Simulation summary

Task: estimate the TM result for BeGeN2 (space group I-42d) (+0.8% biaxial strain in the (001) plane).
Answer: total energy per atom referenced to zero strain 1.056 meV atom⁻¹ and average in-plane stress (tensile positive) 2.362 GPa

Q: What does DFT (PBEsol) give for SrAu2MgSn (space group I-4m2, tetragonal)?
A: The average DOS within approximately ±0.2 eV of the Fermi level is 0.558 states/eV per atom, the polycrystalline shear modulus in the Voigt-Reuss-Hill approximation is 18.53 GPa, the VRH Young's modulus is 50.92 GPa, the second-order elastic constant C11 is 78.09 GPa, the second-order elastic constant C12 is 57.02 GPa and the second-order elastic constant C13 is 61.09 GPa.

Task: estimate the B1WC result for Na2Ag2Br3I (space group C2, monoclinic).
Answer: theoretical electronic band gap 3.45 eV

Q: What does PET-OMat-S (machine-learned potential) give for Mg6AlSn (space group P4/mmm)?
A: The bulk modulus is 41 GPa.

Q: What does HSE06 hybrid DFT give for GeSi5 (space group Imm2, orthorhombic) (-1.5% [010] uniaxial strain)?
A: The theoretical lowest direct band-gap energy E_dir is 1.632 eV.

Q: What does HISS give for BaSr3O4 (space group Pm-3m, cubic) (under biaxial strain of -2% in the (001) plane)?
A: The V/N is 17.6 Å^3/atom.

Q: What does DFT-LDA give for Cu2SiS3 (space group Cmc21, orthorhombic) (-2% [100] uniaxial strain)?
A: The V/N is 16.5 Å^3/atom.

Task: estimate the r2SCAN meta-GGA result for VCo3Al2 (space group P4/mmm).
Answer: net magnetization 0.39 μB/atom

Task: estimate the PET-MAD-S 1.6 (machine-learned potential) result for Y2Rh4Ga3BC2 (space group Amm2, orthorhombic).
Answer: V/N 15.8 Å^3/atom

Task: estimate the DFT-LDA result for Pt8Pd2ZnHg (space group I4/mmm, tetragonal) (remark: doubtful: it includes the strain energy of another functional's geometry).
Answer: heat of formation -0.07 eV per atom

Task: estimate the PET-OMat-S (machine-learned potential) result for Al2PtPd (space group P4/mmm, tetragonal).
Answer: bulk modulus 162 GPa

Task: estimate the DFT (PBEsol) result for scandium niobate (space group F-43m, cubic).
Answer: bulk modulus 77 GPa

Task: estimate the TM result for SrBaNI (space group P-3m1, trigonal).
Answer: V/N 28.9 Å^3/atom

Q: What does HSE06 hybrid DFT give for Sr3Al (space group P4/mmm, tetragonal)?
A: The average DOS within approximately ±0.2 eV of the Fermi level is 0.743 states/eV per atom and the mean magnitude of the group velocity on the Fermi surface is 4.166 10⁵ m/s.

Task: estimate the r2SCAN meta-GGA result for GaAlN2 (space group P-4m2, tetragonal) (remark: without LO-TO splitting).
Answer: highest optical phonon frequency at Γ 792 cm-1

Task: estimate the PET-OMAD-S (machine-learned potential) result for Ca2AgInS4 (space group Cm).
Answer: frequency of the lowest Γ-point optical mode (negative values denote imaginary frequencies) 29.26 cm-1

Q: What does MGGAC give for bismuthinite (Bi2S3) (space group Pnma) (+1.5% biaxial strain in the (100) plane, other dimensions held)?
A: The theoretical electronic band gap is 2.00 eV.
Measurements on unstrained Bi2S3 (Pnma) find a band gap of 1.3 eV (direct).

Q: What does r2SCAN meta-GGA give for CaHOBr (space group P63mc)?
A: The frequency of the lowest Γ-point optical mode (negative values denote imaginary frequencies) is 53.21 cm-1.

Q: What does r2SCAN meta-GGA give for Ag2In2Se3S (space group Pm, monoclinic)?
A: The average DOS within approximately ±0.4 eV of the Fermi level is 0.056 states/eV per atom, the ω_max(Γ) of the simulation cell is 342.2 cm-1 and the ΔH_mix relative to AgInS2 (Pmn21) and AgInSe2 (Pmn21) is -3.598 meV atom⁻¹.

Task: estimate the TM result for LaCuAuGe2 (space group F222, orthorhombic).
Answer: theoretical electronic band gap 0.00 eV

Task: estimate the rVV10 result for ZnS2C2O6F6 (space group R-3, rhombohedral).
Answer: V/N 12.9 Å^3/atom

Q: What does DFT (PBEsol) give for Mg3Pt2Cu (space group P4/mmm, tetragonal)?
A: The average DOS within approximately ±0.2 eV of the Fermi level is 0.262 states/eV per atom, the directionally averaged bare plasma frequency is 6.445 eV, the bare in-plane plasma frequency ωp,ab is 6.199 eV, the ωp ∥ c is 6.913 eV, the direction-averaged ρλ is 11.91 10⁻¹⁶ Ω m² and the (ρλ)_ab is 12.57 10⁻¹⁶ Ω m².

Task: estimate the r2SCAN+rVV10 result for ZrTiZnN (space group P2/m).
Answer: heat of formation -1.09 eV per atom

Task: estimate the DFT (PBEsol) result for NiBiTe (space group Pmn21, orthorhombic).
Answer: average DOS within approximately ±0.2 eV of the Fermi level 0.591 states/eV per atom, polycrystalline shear modulus in the Voigt-Reuss-Hill approximation 36.24 GPa, VRH Young's modulus 95.48 GPa, VRH Poisson's ratio 0.317, longitudinal sound velocity vl (polycrystalline) 3.741 km/s and transverse sound velocity vt of the polycrystalline aggregate 1.935 km/s